Computed values

GaAl$_2$N$_3$ in Cm, V$_{Al}^{×}$ (site 4 of 4), 36-atom supercell by DFT (r2SCAN) => average outward breathing displacement of the defect's nearest neighbours 0.213 Å, displacement d$_{max}$ of the most displaced host atom 0.239 Å
hafnium orthosilicate in Cmmm, (010) facet, film 9.8 angstroms in thickness by rSCAN => electron affinity 5.46 eV
TaMoTe4 in P-6m2, neutral Te-on-Mo antisite, 24-atom cell, from the pure elements by PET-OMat-S (machine-learned potential) (remark: doubtful: it includes the strain energy of another functional's geometry) => ΔE$_f$ 3.38 eV
3R-NbS2 in R3m, sheet, 3 layers by PBE+D3(BJ) => workfunction 6.10 eV